crystal	space group	case	theory	result
triclinic FeMo3S4	P-1	(010) face	r2SCAN	ionization energy 4.9 eV
B1 aluminum nitride	-	-	a symmetry test for piezoelectricity	largest coupling of a longitudinal thickness vibration 0.0 %; largest longitudinal piezoelectric strain coefficient 0.0 pC/N; size of the longitudinal piezoelectric coefficient d along c 0.0 pC/N; largest longitudinal piezoelectric stress coefficient 0.00 C/m²; largest transverse coefficient e31,f of a clamped film 0.00 C/m²; largest longitudinal piezoelectric voltage coefficient 0.0 mV m/N